DFT results

According to r²SCAN+rVV10, the (101) surface of ThNbC2 (Pnma) has a surface formation energy of 2.29 J m-2.